- U2GeSi5 (I4/mmm, No. 139): PBEsol average volume per atom 16 A^3/atom
- LiRh3Au4In8 (Pm-3m): r²SCAN formation energy per atom -0.3 eV per atom
- SrCaZr2O6 (R-3, No. 148): B3LYP formation energy per atom -3.6 eV per atom
- LiInHfZrS6 (C2/c): r²SCAN+rVV10 rigidity modulus 25 GPa, modulus of elasticity in tension 64 GPa